Simulation summary

1. FeSrOTe (Cmcm, No. 63): CHGNet 0.3.0 (machine-learned potential) (remark: doubtful: it relaxed to a cell whose proportions differ from the given one's by over 8%) Hill shear modulus 12.65 GPa, Young's modulus (Voigt–Reuss–Hill average) 33.90 GPa, Poisson's ratio (Hill) 0.340, aggregate compressional wave velocity VP 3.294 km/s, polycrystalline transverse sound velocity 1.621 km/s, Debye temperature ΘD from the average sound velocity 185.9 K
2. GaInNSb (Pmm2, No. 25): PET-OMAD-S (machine-learned potential) Hill shear modulus 17.43 GPa, Young's modulus (Voigt–Reuss–Hill average) 48.16 GPa, Poisson's ratio (Hill) 0.382, aggregate compressional wave velocity VP 3.787 km/s, polycrystalline transverse sound velocity 1.657 km/s, Debye temperature ΘD from the average sound velocity 202.1 K
3. IrHfSi₂ (Pmn2₁, No. 31): PET-MAD-S 1.6 (machine-learned potential) Hill shear modulus 63.15 GPa, Young's modulus (Voigt–Reuss–Hill average) 168.7 GPa
4. SnGeSi4 (P3m1): GFN1-xTB (tight binding) Hill shear modulus 31.65 GPa, Young's modulus (Voigt–Reuss–Hill average) 82.85 GPa, elastic constant C11 114.6 GPa, elastic constant C12 49.92 GPa, elastic constant C13 44.88 GPa, elastic constant C33 143.0 GPa